We ran DFT-LDA on Ru5Mn3 (I4/mmm) (remark: not the ground state; doubtful: it includes the strain energy of another functional's geometry) and found that its formation energy is 0.11 eV/atom. We ran HSE06+D3 on CdI2-type SnSe2 (+1.5% biaxial strain in the (10-10) plane, other dimensions held) and found that its mean distance to the nearest neighbour is 2.695 Å, its shortest distance from Sn to its first shell of neighbours is 2.695 Å and its longest distance from Sn to its first shell of neighbours is 2.715 Å.